First-principles data

crystal, case, theory, remark, "E_seg (atomic layer 5 → covered site in layer 1, negative = favorable) [eV]", E_seg from atomic layer 5 to a 3-fold surface-layer site (negative if favourable) [eV], "E_seg (atomic layer 5 → 3, negative if favorable) [eV]"
H-terminated GaN(0001), "neutral Sn atom on Ga's site, fractional H surface coverage 0.75, slab supercell with 1.05 nm² surface area per side", rev-vdW-DF2//r2SCAN+rVV10, "r2SCAN+rVV10 missed its lab check; the polar slab has an unscreened field; the reference has a trapped carrier, so it depends on that one's depth", -0.98, -1.56, -0.37